Calculated properties

clean Ir(111), ordered monolayer of the thiol C12H23F3S (R-SH → RS* + ½ H2, R = 12,12,12-trifluorododecyl), 3.93 molecules per nm², 1 per cell | rev-vdW-DF2 | number of gauche torsions along the tails, Ng 0 per cell | average number of bonds formed with the substrate 2 per molecule | average adsorbate–substrate bond length d(S–Ir) 2.34 angstrom